Calculated properties

[HSE06 hybrid DFT] wurtzite AlN in P63mc, no. 186, Si_Al–Zn_Al complex, charge state +1, total spin 1/2, approximate point group C1: net spin on all the Al atoms = 0.00 electrons, net spin on all the N atoms = 0.95 electrons, net spin on all the Si atoms = 0.00 electrons, net spin on all the Zn atoms = 0.05 electrons
[DD-PBE0 on HSE06 geometries] theta-Al2O3, Mg_Al–Mg_Al complex, charge 0, spin 1, on the Al site with 6 O at a mean 1.93 Å and the Al site with 6 O at a mean 1.93 Å, about Ci symmetry: net spin on all the Al atoms = -0.02 electrons, net spin on all the Mg atoms = -0.01 electrons, net spin on all the O atoms = 2.03 electrons